Calculated properties

a fit to the RPA's screening (on r²SCAN's bands) predicts that tetragonal NbO(AsO4) in No. 85 has a range-separation parameter μ of 1.37 Å⁻¹.
a fit to the RPA's screening (on r²SCAN's bands) predicts that orthorhombic SrSnO3 in No. 62 has a range-separation parameter μ of 1.43 Å⁻¹.
a fit to the RPA's screening (on r²SCAN's bands) predicts that AgCdAlTe3 in I-42d has a range-separation parameter μ of 1.14 Å⁻¹.
a fit to the RPA's screening (on r²SCAN's bands) predicts that chalcopyrite ZnSnSb2 has a range-separation parameter μ of 1.12 Å⁻¹.
a fit to the RPA's screening (on r²SCAN's bands) gives monoclinic CaYAlSiO6 in No. 7 a range-separation parameter μ of 1.52 Å⁻¹.
a fit to the RPA's screening (on r²SCAN's bands) predicts that double perovskite Sr2AlTaO6 has a range-separation parameter μ of 1.47 Å⁻¹.
a fit to the RPA's screening (on r²SCAN's bands) predicts that triclinic TaSb3O7 in No. 2 has a range-separation parameter μ of 1.32 Å⁻¹.
a fit to the RPA's screening (on r²SCAN's bands) gives chalcopyrite CdSnP2 in No. 122 a range-separation parameter μ of 1.19 Å⁻¹.
a fit to the RPA's screening (on r²SCAN's bands) predicts that Rb2InTe2 in P21/c has a range-separation parameter μ of 1.07 Å⁻¹.
a fit to the RPA's screening (on r²SCAN's bands) predicts that monoclinic Tl2WO4 in No. 5 has a range-separation parameter μ of 1.26 Å⁻¹.
a fit to the RPA's screening (on r²SCAN's bands) gives monoclinic Ca2ZrO4 in No. 12 a range-separation parameter μ of 1.35 Å⁻¹.
a fit to the RPA's screening (on r²SCAN's bands) gives monoclinic Ca2Si3O8 in No. 12 a range-separation parameter μ of 1.51 Å⁻¹.
a fit to the RPA's screening (on r²SCAN's bands) predicts that monoclinic NaTaSiO5 in No. 15 has a range-separation parameter μ of 1.35 Å⁻¹.